First-principles data

monoclinic hafnium(IV) oxide in P21/c, substitutional magnesium on the hafnium site; r²SCAN; (0/-2) transition level above the valence band: 0.48 eV
Th(C2O4)2·2H2O(011) in C2/c, 4 O termination above O; r2SCAN+rVV10; energy of filled surface states above the top of the valence band: 0.49 eV; lowest empty surface level below the bottom of the conduction band: 0.17 eV; mean of the two principal surface stresses (tension positive): 0.8 N/m
MgGa2SiAs4 in I-42m, vacancy on the arsenic sublattice; r2SCAN with HSE06 band edges; free-to-bound emission linewidth at 300 K (hole capture in charge state 0): 0.35 eV
Al2CS in I-42d, B on C's site, in the growth that favours it most; r2SCAN with HSE06 band edges; formation energy (charge +3, Fermi level at VBM): 1.66 eV; formation energy (charge +2, Fermi level at VBM): 1.06 eV; formation energy (charge +1, Fermi level at VBM): 1.20 eV; formation energy (charge 0, Fermi level at VBM): 2.02 eV; formation energy (charge -1, Fermi level at VBM): 3.65 eV
Ag2BeSnSe4 in I-4, hydrogen at an interstitial site; r2SCAN+rVV10 with HSE06 band edges (remark: further charges may be stable); (+1/-1) transition level above the valence band: 1.16 eV; (+1/-1) transition level below the conduction band: 0.28 eV
ordered Sb2Se2.625S0.375 in P-1, neutral vacancy on the sulfur sublattice, 2i, frac. coords. 0.12 0.81 0.3, μ_S at the S-rich limit; r2SCAN+rVV10; ΔE_f without atomic relaxation: 2.11 eV; change in total magnetic moment: 0.0 μ_B
Sr4RhTaO8(110) in Cmmm, half a layer of Rh termination above Sr; r²SCAN; Rh surface-atom displacement along the outward normal, referenced to the slab center: -0.42 Å
CaBiRu2O7 in Fd-3m, random solid solution; r²SCAN; E_form: -1.65 eV atom⁻¹
aluminium nitride, gallium–boron complex (Ga_{Al}–B_{Al}); r²SCAN; binding energy of the complex (B_{Al}⁺¹ + Ga_{Al}⁰ ⇌ (B_{Al}-Ga_{Al})⁺¹, energy cost of separating the pair): 0.09 eV; binding energy of the complex (B_{Al}⁰ + Ga_{Al}⁰ ⇌ (B_{Al}-Ga_{Al})⁰, energy cost of separating the pair): 0.08 eV
double perovskite La2MgPtO6, platinum on the lanthanum site; r2SCAN with HSE06 band edges; (+1/0) donor level above the valence band: 1.30 eV; donor ionization energy (+1/0): 2.60 eV; acceptor ionization energy (0/-1): 1.45 eV; (0/-1) acceptor level below the conduction band: 2.45 eV; (-1/-2) double acceptor level above the valence band: 2.77 eV; (-1/-2) double acceptor level below the conduction band: 1.13 eV
magnesium germanium nitride in Cm, substitutional cerium on the magnesium site, site 2a: 0.25 0 0.75; r2SCAN with HSE06 band edges (remark: further charges may be stable); emission FWHM at 300 K for electron capture in charge state +2: 0.49 eV
BIBO in Pca21, substitutional chlorine on the oxygen site, Wyck. 4a, frac. coords. 0.21 0.31 0.54, most defect-favoring growth limit; r2SCAN with HSE06 band edges (remark: further charges may be stable); E_form (E_F at midgap): 2.53 eV